Crystal; Space group; System; Theory; Result
Li2CrO4; I-4; temperature: 300; Boltzmann equation in PET-MAD, on a structure that the potential relaxed and DFT didn't; "mean lattice thermal conductivity at 300 K by the Boltzmann equation in a learned potential 4.74 W/(m K); lattice thermal conductivity in its best direction at 300 K by the Boltzmann equation in a learned potential 5.11 W/(m K); lattice thermal conductivity in its worst direction at 300 K by the Boltzmann equation in a learned potential 4.01 W/(m K); ratio of the best direction's lattice thermal conductivity to the worst's at 300 K by the Boltzmann equation in a learned potential 1.28; mean lattice thermal conductivity with one isotope of each element at 300 K by the Boltzmann equation in a learned potential 4.78 W/(m K); mean width of the phonons, as a share of their frequency, at 300 K by the Boltzmann equation in a learned potential 2.6 %"
Tl2Li2SiTe4; Ibam; -; r2SCAN+rVV10; volume 30 Å³ per atom